Simulation summary

r2SCAN gives a hydroxyl's H at interstitial H (charge -1; with two electrons trapped on metals) in amorphous In-Ga-Zn oxide (In:Ga:Zn = 5:1:6) (remark: such values missed their lab check, which had only other elements; a learned potential made the glass; most sites may ionize in a larger cell; some sites aren't minima in HSE06; most sites include a lasting rearrangement of the glass; most sites are probably less stable than at charge +1) a size of the quadrupole coupling C_Q of ²H (mean over the 4 sites where its O is bonded to 1 In and 2 Zn) of 0.240 MHz. r2SCAN gives an H on metal at interstitial H (charge -1) in In-Ga-Zn oxide (amorphous, 4:1:1 metal atomic ratio) (remark: such values missed their lab check, which had only other elements; a learned potential made the glass; some sites aren't minima in HSE06; some sites include a lasting rearrangement of the glass; most sites probably have a lower form) a size of the quadrupole coupling C_Q of ²H (mean over 16 sites) of 0.053 MHz, a size of the quadrupole coupling C_Q of ²H (lowest of 16 sites) of 0.028 MHz, a size of the quadrupole coupling C_Q of ²H (highest of 16 sites) of 0.077 MHz, a scatter (1σ) of the size of the quadrupole coupling C_Q of ²H (over 16 sites) of 0.015 MHz, a size of the quadrupole coupling C_Q of ²H (mean over the 5 sites where it's bonded to 2 In) of 0.056 MHz and a size of the quadrupole coupling C_Q of ²H (mean over the 3 sites where it's bonded to 2 In and 1 Zn) of 0.039 MHz. HSE06 on r2SCAN geometries gives an H on metal at an O vacancy holding one H (charge -1; with two electrons trapped on metals) in In-Ga-Zn oxide (amorphous, 2:1:2 metal atomic ratio) (remark: such values missed their lab check, which had only other elements; a learned potential made the glass; most sites may ionize in a larger cell; some sites aren't minima in HSE06; some sites include a lasting rearrangement of the glass; most sites are probably less stable than at charge +1) a size of the quadrupole coupling C_Q of ²H (mean over 10 sites) of 0.063 MHz, a size of the quadrupole coupling C_Q of ²H (lowest of 10 sites) of 0.032 MHz, a size of the quadrupole coupling C_Q of ²H (highest of 10 sites) of 0.094 MHz and a scatter (1σ) of the size of the quadrupole coupling C_Q of ²H (over 10 sites) of 0.019 MHz. r2SCAN predicts that an H on metal at an O vacancy holding two H (charge +2) in In-Ga-Zn oxide (amorphous, 10:1:1 metal atomic ratio) (remark: such values missed their lab check, which had only other elements; a learned potential made the glass) has a size of the quadrupole coupling C_Q of ²H (mean over 4 sites) of 0.043 MHz, a size of the quadrupole coupling C_Q of ²H (lowest of 4 sites) of 0.021 MHz, a size of the quadrupole coupling C_Q of ²H (highest of 4 sites) of 0.067 MHz and a scatter (1σ) of the size of the quadrupole coupling C_Q of ²H (over 4 sites) of 0.020 MHz.